Simulation summary

Crystal; Case; Functional; Remark; Stable charge across the gap of GaN [e]
oxygen vacancy (V_O) in the vicinity of the HfO2/GaN(0001) interface; a-HfO2/GaN(000-1) N-face, interface 2, 4.7 Å into the a-HfO2, site bonded to 3 Hf; TASK; "one site in one model; shallow levels aren't counted; a lower structure may be missing"; 2
substitutional O on the N site near the interface of Si3N4 on the polar faces of GaN; 6.0 Å deep in GaN, interface 2, N-face (000-1) GaN/Si3N4; TASK; "one site in one model; shallow levels aren't counted"; 1
near-interface Si_Ga in the pseudomorphic Al0.25Ga0.75N/GaN(0001) heterostructure; 4.2 Å into the Al0.25Ga0.75N from interface 1, the Ga face, (0001), of GaN against Al0.25Ga0.75N; HSE06 hybrid DFT; "one site in one model; shallow levels aren't counted"; 1
substitutional Ga on the Si site near the interface of SiO2 on the polar faces of GaN; a-SiO2/GaN(0001) Ga-face, interface 1, 2.5 Å into the a-SiO2, site bonded to 4 O; TASK; "one site in one model; shallow levels aren't counted"; -1